Simulation summary

[HSE06] 4H-silicon carbide [P6₃mc], Ptᵢ center, 4H polytype, charge -1, spin 1/2, about C1 symmetry, nucleus: C with 4 Si at 1.85 to 1.89 Å, 1.85 Å from the atom with the most spin: ¹³C hyperfine tensor eigenvalue with the smallest absolute value = 22.7 MHz, intermediate-magnitude principal value of the ¹³C hyperfine tensor = 23.0 MHz, ¹³C hyperfine tensor eigenvalue with the largest absolute value = 35.3 MHz, core contribution to A_iso(¹³C) = -3.15 MHz
[HSE06] diamond (carbon), (B_{C} + O_{C}) complex, charge 0, spin 1/2, about Cs symmetry, nucleus: C with 4 C at 1.48 to 1.55 Å, 1.48 Å from the atom with the most spin: ¹³C hyperfine tensor eigenvalue with the smallest absolute value = -26.0 MHz, intermediate-magnitude principal value of the ¹³C hyperfine tensor = -28.5 MHz, ¹³C hyperfine tensor eigenvalue with the largest absolute value = -29.9 MHz, core contribution to A_iso(¹³C) = 3.32 MHz